Calculated properties

According to RPBE, Cu GB diffusion, Σ5 (001) twist boundary in fcc Rh (remark: the same calculation in r2SCAN missed its lab check) has an activation energy for migration of the Cu–vacancy pair on Rh sites along [310] of 0.46 eV and an activation energy for migration of the Cu–vacancy pair on Rh sites along [$\bar{1}$30] of 0.46 eV.